Calculated properties

r²SCAN molecular dynamics run on clean (111)-oriented platinum surface, one impact of a neutral 6.8 eV Xe atom, incident axis tilted 30° from the surface normal, two top-layer Pt atoms 1.24 and 1.32 Å off axis, slab T = 0 K, depth from the top host atom (+ below, − above) (remark: one trajectory, not a mean) finished: depth of the projectile (at 1.3 fs) = -4.32 Å, depth of the projectile (at 24 fs) = -3.69 Å, depth of the projectile (at 44.4 fs) = -3.13 Å, depth of the projectile (at 64.9 fs) = -2.57 Å, depth of the projectile (at 87.6 fs) = -2.05 Å, depth of the projectile (at 93 fs) = -1.99 Å